At the PBEsol on HSE06 geometries level, S on Si's site next to Zn on Si's site in diamond cubic Si (space group Fd-3m) (charge +1, spin 1/2, about Cs symmetry, nucleus: Si with 4 Si at 2.35 to 2.36 Å, 3.81 Å from the atom with the most spin, mean of 2 alike, the lower in isotropic coupling's size of 2 such) (remark: probably depends on the cell's size) shows a net spin on the atom (in its Voronoi cell) of 0.013 electrons.
According to hybrid DFT (HSE06), La at the Hf position adjacent to a H interstitial defect in ordered Hf0.5Zr0.5O2 (space group Pc, #7) (polar orthorhombic phase, Hf and Zr in alternate (001) planes, charge -1, spin 1/2, about C1 symmetry, nucleus: Zr with 7 O at 2.03 to 2.30 Å, 3.53 Å from the atom with the most spin) (remark: this charge is never the stable one) has a net spin on the atom (in its Voronoi cell) of 0.007 electrons, a net s spin on the atom (in its PAW sphere) of 0.002 electrons and a net d spin on the atom (in its PAW sphere) of 0.006 electrons.
At the r2SCAN on HSE06 geometries level, Ge at the Al position adjacent to S at the N position in AlN (charge -1, spin 1/2, about Cs symmetry, nucleus: Al with 4 N at 1.86 to 1.91 Å, 4.79 Å from the atom with the most spin, mean of 3 alike) shows a net spin on the atom (in its Voronoi cell) of 0.005 electrons.
According to hybrid DFT (HSE06), Hf on Si's site next to Sn on Si's site in α-quartz SiO2 (space group P3221) (charge -1, spin 1/2, about C1 symmetry, nucleus: Si with 4 O at 1.59 to 1.64 Å, 3.03 Å from the atom with the most spin) (remark: a lower, rearranged state exists) has a net spin on the atom (in its Voronoi cell) of 0.002 electrons, a net s spin on the atom (in its PAW sphere) of -0.001 electrons and a net p spin on the atom (in its PAW sphere) of -0.002 electrons.
According to PBEsol on HSE06 geometries, Hf at the La position adjacent to an O interstitial in hexagonal La2O3 (charge +2, spin 1/2, about C1 symmetry, nucleus: La with 8 O at 2.34 to 3.14 Å, 4.88 Å from the atom with the most spin) has a net spin on the atom (in its Voronoi cell) of 0.004 electrons.
According to r2SCAN on HSE06 geometries, Sr at the Hf position adjacent to Ti at the Hf position in monoclinic HfO2 (charge -1, spin 1/2, about C1 symmetry, nucleus: Ti with 6 O at 1.84 to 2.17 Å, part of the defect, 2.85 Å from the atom with the most spin) (remark: this charge is never the stable one) has a net spin on the atom (in its Voronoi cell) of -0.015 electrons.
According to hybrid DFT (HSE06), Pt at the Ga position in GaP (charge -2, spin 1/2, about Cs symmetry, nucleus: Pt with 4 P at 2.32 to 2.33 Å, part of the defect and with the most spin) has a net spin on the atom (in its Voronoi cell) of 0.417 electrons, a net s spin on the atom (in its PAW sphere) of 0.002 electrons, a net p spin on the atom (in its PAW sphere) of 0.017 electrons and a net d spin on the atom (in its PAW sphere) of 0.286 electrons.
At the r2SCAN on HSE06 geometries level, Al at the Y position adjacent to Hf at the Y position in cubic Y2O3 (space group Ia-3, #206) (charge 0, spin 1/2, on the Y site with 6 O at a mean 2.28 Å and the Y site with 6 O at a mean 2.28 Å, about C1 symmetry, nucleus: Y with 6 O at 2.26 to 2.35 Å, 3.8 Å from the atom with the most spin) shows a net spin on the atom (in its Voronoi cell) of 0.118 electrons.
At the PBEsol on HSE06 geometries level, Ag on Si's site in 3C-SiC (space group F-43m) (3C polytype, charge 0, spin 3/2, about Td symmetry, nucleus: Si with 4 C at 1.88 to 1.89 Å, 6.18 Å from the atom with the most spin, mean of 12 alike) shows a net spin on the atom (in its Voronoi cell) of 0.005 electrons.
According to DD-PBE0 on HSE06 geometries, Nb at the Sn position adjacent to the Sn vacancy in tetragonal rutile SnO2 (charge -2, spin 1/2, about C1 symmetry, nucleus: Sn with 6 O at 1.94 to 2.10 Å, 4.73 Å from the atom with the most spin) has a net spin on the atom (in its Voronoi cell) of 0.000 electrons.
According to DD-PBE0 on HSE06 geometries, P on Ge's site next to interstitial O in zinc-blende SiGe (space group F-43m) (an ordered alloy, charge 0, spin 1/2, about Cs symmetry, nucleus: Si with 4 Ge at 2.40 to 2.41 Å, 5.94 Å from the atom with the most spin, mean of 2 alike) (remark: this charge is never the stable one; probably depends on the cell's size; sensitive to the k-mesh) has a net spin on the atom (in its Voronoi cell) of 0.015 electrons.
According to r2SCAN on HSE06 geometries, In on Ga's site next to a vacancy of O in beta-Ga2O3 (space group C2/m) (charge +1, spin 1/2, on the Ga site with 4 O at a mean 1.84 Å and the O site with 3 Ga at a mean 1.91 Å, about Cs symmetry, nucleus: O with 4 Ga at 1.92 to 2.08 Å, 3.99 Å from the atom with the most spin) (remark: this charge is never the stable one) has a net spin on the atom (in its Voronoi cell) of 0.024 electrons.
According to hybrid DFT (HSE06), Os at the Si position in β-Si3N4 (charge +2, spin 1, about Cs symmetry, nucleus: Si with 4 N at 1.70 to 1.78 Å, 2.96 Å from the atom with the most spin) (remark: the ground state is unsure) has a net spin on the atom (in its Voronoi cell) of 0.011 electrons, a net s spin on the atom (in its PAW sphere) of 0.003 electrons, a net p spin on the atom (in its PAW sphere) of 0.006 electrons and a net d spin on the atom (in its PAW sphere) of 0.003 electrons.
According to DD-PBE0 on HSE06 geometries, Zn at the Ga position adjacent to the As vacancy in GaAs (charge +1, spin 1/2, about Cs symmetry, nucleus: Ga with 4 As at 2.45 to 2.47 Å, 4.03 Å from the atom with the most spin, mean of 2 alike) (remark: this charge is never the stable one) has a net spin on the atom (in its Voronoi cell) of 0.016 electrons.
At the r2SCAN on HSE06 geometries level, substitutional Ga adjacent to substitutional N in Ge (at the measured lattice, charge -1, spin 1/2, about C3v symmetry, nucleus: Ge with 4 Ge at 2.45 to 2.46 Å, 8.27 Å from the atom with the most spin, mean of 6 alike) (remark: the cell is far too small for this state; sensitive to the k-mesh) shows a net spin on the atom (in its Voronoi cell) of 0.009 electrons.
At the r2SCAN on HSE06 geometries level, Ca at the Al position adjacent to Hf at the Al position in corundum (Al2O3) (charge +2, spin 1, about C1 symmetry, nucleus: Hf with 6 O at 2.00 to 2.08 Å, part of the defect, 5.36 Å from the atom with the most spin) shows a net spin on the atom (in its Voronoi cell) of 0.000 electrons.
At the hybrid DFT (HSE06) level, F on O's site next to Y on Zr's site in ZrSiO4 (space group I41/amd) (charge +1, spin 1/2, about C1 symmetry, nucleus: Y with 7 O at 2.15 to 2.62 Å and 1 F at 2.34 Å, part of the defect, 2.62 Å from the atom with the most spin) shows a net spin on the atom (in its Voronoi cell) of 0.001 electrons, a net s spin on the atom (in its PAW sphere) of -0.001 electrons, a net p spin on the atom (in its PAW sphere) of 0.002 electrons and a net f spin on the atom (in its PAW sphere) of 0.001 electrons.
According to PBEsol on HSE06 geometries, Si on Hf's site next to a vacancy of Hf in HfSiO4 (space group I41/amd) (charge -1, spin 1/2, about C1 symmetry, nucleus: Hf with 8 O at 1.98 to 2.36 Å, 2.36 Å from the atom with the most spin) has a net spin on the atom (in its Voronoi cell) of -0.007 electrons.
According to r2SCAN on HSE06 geometries, Si at the Zr position adjacent to Si at the Zr position in m-ZrO2 (charge -1, spin 1/2, about C1 symmetry, nucleus: Zr with 7 O at 2.03 to 2.31 Å, 5.79 Å from the atom with the most spin) (remark: this charge is never the stable one) has a net spin on the atom (in its Voronoi cell) of 0.015 electrons.
At the hybrid DFT (HSE06) level, Ta at the Ti position in rutile TiO2 (space group P4_2/mnm, #136) (charge 0, spin 1/2, about C2v symmetry, nucleus: Ti with 6 O at 1.93 to 2.00 Å, 3.56 Å from the atom with the most spin, mean of 2 alike) (remark: the defect's images may have set the spin's place) shows a net spin on the atom (in its Voronoi cell) of 0.016 electrons, a net s spin on the atom (in its PAW sphere) of 0.001 electrons, a net p spin on the atom (in its PAW sphere) of 0.001 electrons and a net d spin on the atom (in its PAW sphere) of 0.016 electrons.
At the PBEsol on HSE06 geometries level, Mn at the Ga position adjacent to Sc at the Ga position in GaN (charge -1, spin 5/2, about Cs symmetry, nucleus: Mn with 4 N at 2.06 to 2.08 Å, part of the defect and with the most spin) shows a net spin on the atom (in its Voronoi cell) of 4.314 electrons.
At the r2SCAN on HSE06 geometries level, Cu at the B position in zinc-blende BN (charge +1, spin 3/2, about Td symmetry, nucleus: Cu with 4 N at 1.80 Å, part of the defect and with the most spin) shows a net spin on the atom (in its Voronoi cell) of 0.835 electrons.